Simulation summary

When wurtzite AlN with 8.33% Y on the cation sublattice ((0001) film, 0% biaxial strain, one Al₄₄Y₄N₄₈ SQS, single-domain) is calculated with r2SCAN+rVV10 (remark: not checked against measurements), the stiffness matrix element C11 is 358 GPa, the stiffness matrix element C12 is 142 GPa, the stiffness matrix element C13 is 116 GPa, the stiffness matrix element C33 is 329 GPa and the stiffness matrix element C44 is 109 GPa.
When ZrO₂:Ge (Pca2₁, Ge on 3.12% of cation sites) (σ = 0, Zr₃₁GeO₆₄ SQS (one configuration), monodomain, direction 1 = longest axis, direction 3 = +P defined from the fluorite structure) is calculated with PBEsol (remark: not checked against measurements), the stiffness matrix element C11 is 338 GPa, the stiffness matrix element C22 is 367 GPa, the stiffness matrix element C33 is 365 GPa, the stiffness matrix element C23 is 126 GPa, the stiffness matrix element C13 is 105 GPa and the stiffness matrix element C12 is 132 GPa.
We ran HSE06 on Hf₀.₅Zr₀.₅O₂:Ce (Pca2₁, Ce on 12.5% of cation sites) (σ = 0, Hf₁₄Zr₁₄Ce₄O₆₄ SQS (one configuration), monodomain, direction 1 = longest axis, direction 3 = +P defined from the fluorite structure) (remark: not checked against measurements) and found that its stiffness matrix element C11 is 335 GPa, its stiffness matrix element C22 is 400 GPa, its stiffness matrix element C33 is 396 GPa, its stiffness matrix element C23 is 137 GPa, its stiffness matrix element C13 is 106 GPa and its stiffness matrix element C12 is 135 GPa.
When polar orthorhombic (Pca21) Hf0.5Zr0.5O2 with Ti on 6.25% of the cation sites (stress-free, one quasi-random Hf15Zr15Ti2O64 cell, single domain, axis 1 the long one and 3 along the polarization as counted from fluorite) is calculated with LDA (remark: not checked against measurements), the stiffness matrix element C11 is 399 GPa, the stiffness matrix element C22 is 401 GPa, the stiffness matrix element C33 is 384 GPa, the stiffness matrix element C23 is 132 GPa, the stiffness matrix element C13 is 121 GPa and the stiffness matrix element C12 is 159 GPa.
When (Zn, Sn)-codoped w-GaN with Zn on 12.5% and Sn on 12.5% of cation sites (cell and ions relaxed to zero stress, one Ga₃₆Zn₆Sn₆N₄₈ SQS cell, single ferroelectric domain) is calculated with PBEsol (remark: not checked against measurements; the gap is narrow, which makes responses unsure), the stiffness matrix element C11 is 309 GPa, the stiffness matrix element C12 is 123 GPa, the stiffness matrix element C13 is 92 GPa, the stiffness matrix element C33 is 333 GPa and the stiffness matrix element C44 is 79 GPa.
We ran r2SCAN+rVV10 on ZrO₂ (polar orthorhombic, No. 29) doped with Ca and W on 6.25% and 6.25% of the cation sites respectively (σ = 0, Zr₂₈Ca₂W₂O₆₄ SQS (one configuration), monodomain, direction 1 = longest axis, direction 3 = +P defined from the fluorite structure) (remark: not checked against measurements) and found that its stiffness matrix element C11 is 334 GPa, its stiffness matrix element C22 is 362 GPa, its stiffness matrix element C33 is 352 GPa, its stiffness matrix element C23 is 118 GPa, its stiffness matrix element C13 is 99 GPa and its stiffness matrix element C12 is 128 GPa.
We ran PBEsol on the polar Pca2₁ phase of HfO₂ with 3.12 cat.% Mg and compensating vacancies on 1.56% of O sites ((001) film with ε_xx = ε_yy = +2% in the film plane, one quasirandom Hf₃₁MgO₆₃ supercell, monodomain, index 1 for the long axis, index 3 for the polarization direction relative to fluorite) (remark: not checked against measurements) and found that its stiffness matrix element C11 is 256 GPa, its stiffness matrix element C22 is 356 GPa, its stiffness matrix element C33 is 349 GPa, its stiffness matrix element C23 is 107 GPa, its stiffness matrix element C13 is 74 GPa and its stiffness matrix element C12 is 78 GPa.
We ran r2SCAN+rVV10 on ZrO₂ (polar orthorhombic, No. 29) doped with La and Nb on 6.25% and 6.25% of the cation sites respectively ((001) film with ε_xx = ε_yy = -2% in the film plane, one quasirandom Zr₂₈La₂Nb₂O₆₄ supercell, monodomain, index 1 for the long axis, index 3 for the polarization direction relative to fluorite) (remark: not checked against measurements) and found that its stiffness matrix element C11 is 411 GPa, its stiffness matrix element C22 is 383 GPa, its stiffness matrix element C33 is 383 GPa, its stiffness matrix element C23 is 147 GPa, its stiffness matrix element C13 is 136 GPa and its stiffness matrix element C12 is 186 GPa.
When wurtzite BeO with 50% Zn on the cation sublattice (cell and ions relaxed to zero stress, one Be₂₄Zn₂₄O₄₈ SQS cell, single ferroelectric domain) is calculated with r2SCAN+rVV10 (remark: not checked against measurements), the stiffness matrix element C11 is 277 GPa, the stiffness matrix element C12 is 131 GPa, the stiffness matrix element C13 is 116 GPa, the stiffness matrix element C33 is 300 GPa and the stiffness matrix element C44 is 70 GPa.
When AlN (wurtzite, P6_3mc) ((0001) film, -2% biaxial strain, single-domain) is calculated with LDA (remark: not checked against measurements), the stiffness matrix element C11 is 434 GPa, the stiffness matrix element C12 is 174 GPa, the stiffness matrix element C13 is 116 GPa, the stiffness matrix element C33 is 432 GPa and the stiffness matrix element C44 is 107 GPa.
When polar Pca2₁ orthorhombic ZrO₂ ((001) thin film under -2% epitaxial strain, equal biaxial, single-domain, Cartesian 1 along the longest lattice vector, 3 along +P with fluorite as the zero of polarization) is calculated with LDA (remark: not checked against measurements), the stiffness matrix element C11 is 463 GPa, the stiffness matrix element C22 is 399 GPa, the stiffness matrix element C33 is 409 GPa, the stiffness matrix element C23 is 153 GPa, the stiffness matrix element C13 is 153 GPa and the stiffness matrix element C12 is 214 GPa.
We ran LDA on polar Pca2₁ orthorhombic HfO₂ ((011) thin film under +2% epitaxial strain, equal biaxial, single-domain, Cartesian 1 along the longest lattice vector, 3 along +P with fluorite as the zero of polarization) (remark: not checked against measurements) and found that its stiffness matrix element C11 is 351 GPa, its stiffness matrix element C22 is 387 GPa, its stiffness matrix element C33 is 383 GPa, its stiffness matrix element C23 is 122 GPa, its stiffness matrix element C13 is 100 GPa and its stiffness matrix element C12 is 132 GPa.
We ran PBEsol on (Li, B)-codoped w-ZnO with Li on 25% and B on 25% of cation sites (cell and ions relaxed to zero stress, one Zn₂₄Li₁₂B₁₂O₄₈ SQS cell, single ferroelectric domain) (remark: not checked against measurements) and found that its stiffness matrix element C11 is 147 GPa, its stiffness matrix element C12 is 70 GPa, its stiffness matrix element C13 is 55 GPa, its stiffness matrix element C33 is 115 GPa and its stiffness matrix element C44 is 39 GPa.
We ran r2SCAN on wurtzite BeO with 8.33% Mg on the cation sublattice (cell and ions relaxed to zero stress, one Be₄₄Mg₄O₄₈ SQS cell, single ferroelectric domain) (remark: not checked against measurements) and found that its stiffness matrix element C11 is 409 GPa, its stiffness matrix element C12 is 129 GPa, its stiffness matrix element C13 is 104 GPa, its stiffness matrix element C33 is 415 GPa and its stiffness matrix element C44 is 133 GPa.
When polar orthorhombic (Pca21) HfO2 with Y on 6.25% of the cation sites, Gd on 6.25% of the cation sites and compensating vacancies on 3.12% of the O sites (stress-free, one quasi-random Hf28Y2Gd2O62 cell, single domain, axis 1 the long one and 3 along the polarization as counted from fluorite) is calculated with r2SCAN (remark: not checked against measurements), the stiffness matrix element C11 is 338 GPa, the stiffness matrix element C22 is 378 GPa, the stiffness matrix element C33 is 384 GPa, the stiffness matrix element C23 is 131 GPa, the stiffness matrix element C13 is 110 GPa and the stiffness matrix element C12 is 141 GPa.
When ZrO₂ (polar orthorhombic, No. 29) doped with La and Ta on 12.5% and 12.5% of the cation sites respectively (σ = 0, Zr₂₄La₄Ta₄O₆₄ SQS (one configuration), monodomain, direction 1 = longest axis, direction 3 = +P defined from the fluorite structure) is calculated with r2SCAN+rVV10 (remark: not checked against measurements; the polar phase is strongly distorted), the stiffness matrix element C11 is 205 GPa, the stiffness matrix element C22 is 343 GPa, the stiffness matrix element C33 is 325 GPa, the stiffness matrix element C23 is 127 GPa, the stiffness matrix element C13 is 66 GPa and the stiffness matrix element C12 is 91 GPa.
We ran LDA on the polar Pca2₁ phase of HfO₂ with 12.5 cat.% Y and compensating vacancies on 3.12% of O sites ((111) film with ε_xx = ε_yy = 0% in the film plane, one quasirandom Hf₂₈Y₄O₆₂ supercell, monodomain, index 1 for the long axis, index 3 for the polarization direction relative to fluorite) (remark: not checked against measurements) and found that its stiffness matrix element C11 is 360 GPa, its stiffness matrix element C22 is 396 GPa, its stiffness matrix element C33 is 399 GPa, its stiffness matrix element C23 is 141 GPa, its stiffness matrix element C13 is 130 GPa and its stiffness matrix element C12 is 158 GPa.
We ran r2SCAN+rVV10 on wurtzite-type Al₀.₆₇Sc₀.₃₃N doped with calcium on 4.17% of the cation sites and oxygen on 4.17% of the anion sites (cell and ions relaxed to zero stress, one Al₃₀Sc₁₆Ca₂N₄₆O₂ SQS cell, single ferroelectric domain) (remark: not checked against measurements) and found that its stiffness matrix element C11 is 296 GPa, its stiffness matrix element C12 is 155 GPa, its stiffness matrix element C13 is 132 GPa, its stiffness matrix element C33 is 183 GPa and its stiffness matrix element C44 is 103 GPa.
When wurtzite GaN with O on 6.25% of the anion sites and compensating vacancies on 2.08% of the cation sites (stress-free, Ga47N45O3 cell, single domain) is calculated with r2SCAN+rVV10 (remark: not checked against measurements), the stiffness matrix element C11 is 347 GPa, the stiffness matrix element C12 is 131 GPa, the stiffness matrix element C13 is 95 GPa, the stiffness matrix element C33 is 381 GPa and the stiffness matrix element C44 is 91 GPa.
We ran HSE06 on wurtzite Ga₀.₇₅Sc₀.₂₅N with 2.08% La on the cation sublattice (cell and ions relaxed to zero stress, one Ga₃₅Sc₁₂LaN₄₈ SQS cell, single ferroelectric domain) (remark: not checked against measurements) and found that its stiffness matrix element C11 is 295 GPa, its stiffness matrix element C12 is 136 GPa, its stiffness matrix element C13 is 116 GPa, its stiffness matrix element C33 is 264 GPa and its stiffness matrix element C44 is 80 GPa.
We ran r2SCAN+rVV10 on (Zn, Nb)-codoped w-GaN with Zn on 4.17% and Nb on 2.08% of cation sites (cell and ions relaxed to zero stress, one Ga₄₅Zn₂NbN₄₈ SQS cell, single ferroelectric domain) (remark: not checked against measurements) and found that its stiffness matrix element C11 is 352 GPa, its stiffness matrix element C12 is 136 GPa, its stiffness matrix element C13 is 101 GPa, its stiffness matrix element C33 is 384 GPa and its stiffness matrix element C44 is 92 GPa.
We ran HSE06 on 12.5% Ge-substituted polar orthorhombic ZrO₂ (space group Pca21), clustered dopant configuration (fully relaxed Zr₂₈Ge₄O₆₄ supercell, single-domain, x_1 along the long axis and x_3 along P, with P referenced to fluorite) (remark: not checked against measurements) and found that its stiffness matrix element C11 is 259 GPa, its stiffness matrix element C22 is 383 GPa, its stiffness matrix element C33 is 373 GPa, its stiffness matrix element C23 is 133 GPa, its stiffness matrix element C13 is 66 GPa and its stiffness matrix element C12 is 113 GPa.
When (Ca, Zr)-codoped w-GaN with Ca on 16.7% and Zr on 16.7% of cation sites (cell and ions relaxed to zero stress, one Ga₃₂Ca₈Zr₈N₄₈ SQS cell, single ferroelectric domain) is calculated with r2SCAN+rVV10 (remark: not checked against measurements), the stiffness matrix element C11 is 242 GPa, the stiffness matrix element C12 is 126 GPa, the stiffness matrix element C13 is 113 GPa, the stiffness matrix element C33 is 216 GPa and the stiffness matrix element C44 is 64 GPa.
We ran r2SCAN on wurtzite AlN with In on 25% of the cation sites, with the dopants confined to every second basal plane (stress-free, Al36In12N48 cell, single domain) (remark: not checked against measurements) and found that its stiffness matrix element C11 is 336 GPa, its stiffness matrix element C12 is 126 GPa, its stiffness matrix element C13 is 103 GPa, its stiffness matrix element C33 is 357 GPa and its stiffness matrix element C44 is 92 GPa.
When wurtzite ZnO with Be on 25% of the cation sites ((0001) film at +2% biaxial strain, one quasi-random Zn36Be12O48 cell, single domain) is calculated with r2SCAN (remark: not checked against measurements), the stiffness matrix element C11 is 227 GPa, the stiffness matrix element C12 is 113 GPa, the stiffness matrix element C13 is 106 GPa, the stiffness matrix element C33 is 217 GPa and the stiffness matrix element C44 is 56 GPa.
When polar orthorhombic (Pca21) ZrO2 with Mg on 3.12% of the cation sites and compensating vacancies on 1.56% of the O sites ((111) film at +1% biaxial strain, one quasi-random Zr31MgO63 cell, single domain, axis 1 the long one and 3 along the polarization as counted from fluorite) is calculated with PBEsol (remark: not checked against measurements), the stiffness matrix element C11 is 311 GPa, the stiffness matrix element C22 is 356 GPa, the stiffness matrix element C33 is 358 GPa, the stiffness matrix element C23 is 117 GPa, the stiffness matrix element C13 is 94 GPa and the stiffness matrix element C12 is 119 GPa.
We ran r2SCAN+rVV10 on HfO₂ (polar orthorhombic, No. 29) doped with Al and Nb on 3.12% and 3.12% of the cation sites respectively (σ = 0, Hf₃₀AlNbO₆₄ SQS (one configuration), monodomain, direction 1 = longest axis, direction 3 = +P defined from the fluorite structure) (remark: not checked against measurements) and found that its stiffness matrix element C11 is 381 GPa, its stiffness matrix element C22 is 409 GPa, its stiffness matrix element C33 is 406 GPa, its stiffness matrix element C23 is 132 GPa, its stiffness matrix element C13 is 109 GPa and its stiffness matrix element C12 is 143 GPa.
When the polar Pca2₁ phase of Hf₀.₅Zr₀.₅O₂ with 6.25 cat.% Lu and compensating vacancies on 1.56% of O sites ((001) film with ε_xx = ε_yy = -2% in the film plane, one quasirandom Hf₁₅Zr₁₅Lu₂O₆₃ supercell, monodomain, index 1 for the long axis, index 3 for the polarization direction relative to fluorite) is calculated with LDA (remark: not checked against measurements), the stiffness matrix element C11 is 449 GPa, the stiffness matrix element C22 is 401 GPa, the stiffness matrix element C33 is 423 GPa, the stiffness matrix element C23 is 156 GPa, the stiffness matrix element C13 is 157 GPa and the stiffness matrix element C12 is 214 GPa.
When wurtzite AlN with Zn on 4.17% of the cation sites and Si on 4.17% of the cation sites (stress-free, one quasi-random Al44Zn2Si2N48 cell, single domain) is calculated with r2SCAN+rVV10 (remark: not checked against measurements), the stiffness matrix element C11 is 403 GPa, the stiffness matrix element C12 is 140 GPa, the stiffness matrix element C13 is 107 GPa, the stiffness matrix element C33 is 387 GPa and the stiffness matrix element C44 is 120 GPa.
We ran r2SCAN on wurtzite AlN with 25% Dy on the cation sublattice (cell and ions relaxed to zero stress, one Al₃₆Dy₁₂N₄₈ SQS cell, single ferroelectric domain) (remark: not checked against measurements) and found that its stiffness matrix element C11 is 286 GPa, its stiffness matrix element C12 is 130 GPa, its stiffness matrix element C13 is 117 GPa, its stiffness matrix element C33 is 268 GPa and its stiffness matrix element C44 is 86 GPa.
When wurtzite AlN with Ca on 8.33% of the cation sites and Ti on 8.33% of the cation sites ((0001) film at 0% biaxial strain, one quasi-random Al40Ca4Ti4N48 cell, single domain) is calculated with r2SCAN+rVV10 (remark: not checked against measurements), the stiffness matrix element C11 is 338 GPa, the stiffness matrix element C12 is 141 GPa, the stiffness matrix element C13 is 118 GPa, the stiffness matrix element C33 is 298 GPa and the stiffness matrix element C44 is 103 GPa.
When Al,Sc-codoped polar orthorhombic (Pca2_1) Hf₀.₅Zr₀.₅O₂ with Al on 6.25% and Sc on 6.25% of the cation sites and compensating vacancies on 3.12% of the O sites (σ = 0, Hf₁₄Zr₁₄Al₂Sc₂O₆₂ SQS (one configuration), monodomain, direction 1 = longest axis, direction 3 = +P defined from the fluorite structure) is calculated with PBEsol (remark: not checked against measurements; a more distorted form of the stress-free polar phase is lower), the stiffness matrix element C11 is 322 GPa, the stiffness matrix element C22 is 364 GPa, the stiffness matrix element C33 is 355 GPa, the stiffness matrix element C23 is 120 GPa, the stiffness matrix element C13 is 98 GPa and the stiffness matrix element C12 is 131 GPa.